Simulation summary

## wurtzite gallium mononitride, aluminum-for-gallium substitution paired with interstitial nitrogen (Al_Ga–N_i), trigonal C_3v center, charge q = +3
HSE06 at r²SCAN's lattice results
bond length r(N–N) in the defect center (72-site supercell, one k point): 1.105 Å
average Al–N bond length (4 bonds of the defect Al, 72-site supercell, single k-point): 1.879 Å

## wurtzite aluminium nitride [P6_3mc, no. 186], yttrium-for-aluminum substitution paired with interstitial nitrogen (Y_Al–N_i), charge state 0, Cs symmetry
r2SCAN results
N–N bond length at the defect: 1.351 Å
total magnetic moment (spin contribution): 1 μB